DFT (r2SCAN) predicts that a regular Si-Si bond with added F near the interface of SiO2 on relaxed Si0.5Ge0.5(001) (depth in Si0.5Ge0.5 = 0.7 Å, relative to interface 2) (remark: one site in one model; a metastable level in HSE06; the same calculation in HSE06 missed its lab check) has a +1/0 CTL relative to the Si0.5Ge0.5 VBM of 0.18 eV.